Computed values

* zinc-blende indium monophosphide in F-43m, vacant In site adjacent to a H interstitial, charge -1, spin 1/2, about Cs symmetry, nucleus: P with 3 In at 2.51 to 2.53 Å, 4.04 Å from the atom with the most spin, mean of 2 alike: PBEsol on HSE06 geometries (remark: the isotropic part lacks core polarization; in a test radical the isotropic part was over 25% off the all-electron value) ³¹P Fermi contact hyperfine constant 60.8 MHz, b(³¹P) (A∥ = a + 2b) 11.4 MHz
* zinc-blende gallium monophosphide, substitutional Cr impurity at the Ga site, charge -2, spin 5/2, about Td symmetry, nucleus: P with 4 Ga at 2.35 to 2.36 Å, 9.74 Å from the atom with the most spin, mean of 12 alike: DFT-HSE06 (remark: the isotropic part lacks core polarization) ³¹P Fermi contact hyperfine constant 1.55 MHz, b(³¹P) (A∥ = a + 2b) 0.09 MHz